DFT results

ordered Mg₀.₅Cd₀.₅Te in P3m1; PET-OMat-S (machine-learned potential); lowest optical phonon at the zone centre (negative if imaginary) 33.97 cm⁻¹
ScInC3N6 in R3c; MACE-MPA-0 (machine-learned potential); volume 14.2 Å³ per atom
GeMgO₂ in P2₁/m, on the lattice of SnMgO2; PBE+D3(BJ); mean electron mass 0.50 electron masses
NaNbS₂ in P6₃/mmc, -0.75% biaxial strain in the (0001) plane; DFT-PBE; computed smallest direct gap 1.380 eV
ordered W₀.₅Mo₀.₅SSe in P6̄m2, -4.5% biaxial strain in the (0001) plane; PBE+D3(BJ) (remark: without LO-TO splitting); top optical phonon 444 cm⁻¹
InGaAl2P4 in P3m1, P3m1 order with 10% unlike pairs; MACE-MPA-0 (machine-learned potential); energy of formation -0.45 eV per atom
IrOTe in P3m1; LAK; density of states within about 0.2 eV of the Fermi level 0.970 states/eV per atom; mean Fermi velocity 2.466 10⁵ m/s
rhombohedral perovskite AlLaO₃; hybrid DFT (HSE06); computed smallest direct gap 5.586 eV [measured: band gap = 5.6 eV (perovskite)]
CCaO₃ in Pnma, +1.6% biaxial strain in the (001) plane; DFT (r2SCAN); energy relative to the unstrained cell 1.571 meV/atom; mean in-plane stress, positive in tension 1.409 GPa
BaO₆Sc₂Ti in R32; rigid-ion Morse (force field); volume 13.2 Å³ per atom
ordered In₀.₅Al₀.₅Sb in Cm, on the lattice of InGaSb2; DFT-PBE; computed band gap 0.00 eV
CoPtPd2Ni4 in P4mm; EAM (force field); lowest optical phonon at the zone centre (negative if imaginary) 103.5 cm⁻¹
ordered HgS₀.₂₅Se₀.₅Te₀.₂₅ in P3m1; DFT-PBEsol (remark: without LO-TO splitting); top optical phonon 241 cm⁻¹
ordered CdSe₀.₂Te₀.₈ in I4/mmm, +1% uniaxial strain along [110]; SevenNet-l3i5 (machine-learned potential); energy relative to the unstrained cell 0.473 meV/atom; uniaxial stress, positive in tension 0.533 GPa
ordered Mg₀.₅Zn₀.₅O in P6̄m2, +0.8% uniaxial strain along [0001]; DFT-PBEsol; mean transverse strain -0.236 %
4H-CSi, at 5 GPa; GW (G₀W₀@PBEsol); computed band gap 3.15 eV [measured: CSi (4H, P63mc) at ambient pressure: band gap = 3.26 eV (300 K)]
N₃Ru₂Zr in I4/mmm; MACE-MPA-0 (machine-learned potential); energy of formation -0.23 eV per atom
Al2PAs in P3m1; DFT-PBE; elastic Debye temperature 441.1 K
GeO₄Sn₂Zn in Cm; HSE06@PBE; computed smallest direct gap 1.963 eV
Au₂In₆Sn in P3̄m1, -1.2% biaxial strain in the (0001) plane; DFT (r2SCAN); mean in-plane stress, positive in tension -1.176 GPa
AsBrCa₂ in P3m1, on the lattice of Cd2AsBr; optB88-vdW (remark: without LO-TO splitting); top optical phonon 287 cm⁻¹
Heusler FeRu₂Sn; DFT (r2SCAN); net moment 1.08 μB per atom [measured: saturation moment per atom = 0.825 μB (Heusler, 77 K, in a field of 7 kOe)]
ClH₂Lu in P6/mmm; DFT-PBE; volume 15.5 Å³ per atom
AlBi₂O₆Ru in I4/m; DFT (r2SCAN); net moment 0.10 μB per atom